First-principles data

Q: What does transition-state theory on rev-vdW-DF2//r²SCAN+rVV10 give for tricarbonyl(trimethylenemethane)ruthenium adsorbed on a full inhibitor layer of pivalic acid (bound by tBuCOOH + OH* → C5H9O2* + H2O; 2.8 per nm²) on amorphous SiO₂ with 4.1 OH per 100 Å² of surface (1.45 nm² supercell, gas pressure 10 Pa) (remark: not checked against measurements; one patch of a glass that a learned potential made; the slab has a lower form; with estimated vibrations)?
A: The log10 of the equilibrium site occupancy (fraction of sites) by the intact molecule at 250 °C, neglecting reactions is -9.1.

Q: What does transition-state theory on HSE06-D3(BJ)//r²SCAN+rVV10 give for tricarbonyl(trimethylenemethane)ruthenium adsorbed on a full inhibitor layer of benzoic acid (bound by PhCOOH + NH2* → C7H5O2* + NH3; 4.3 per nm²) on amorphous Si₃N₄ surface with 4.3 NH₂ nm⁻² and 4.3 NH nm⁻² (1.16 nm² supercell, gas pressure 10 Pa) (remark: not checked against measurements; one patch of a glass that a learned potential made; the slab has a lower form; with estimated vibrations)?
A: The log10 of the equilibrium site occupancy (fraction of sites) by the intact molecule at 250 °C, neglecting reactions is -9.3.

Q: What does transition-state theory on optB88-vdW//r²SCAN+rVV10 give for H2 adsorbed on a full inhibitor layer of methanesulfonic acid (bound by MeSO3H → CH3SO3* + ½ H2; 6.1 per nm²) on clean tungsten (110) surface (1.48 nm² supercell, gas pressure 10 Pa) (remark: r2SCAN+rVV10 missed its lab check on layers' densities and losses)?
A: The log10 of the equilibrium site occupancy (fraction of sites) by the intact molecule at 250 °C, neglecting reactions is -7.4.